ZrSnTaSe₄Te₂ [Cm, monoclinic]; HSE06 hybrid DFT; D(E) averaged from about 0.4 eV below to about 0.4 eV above EF 0.204 states/eV per atom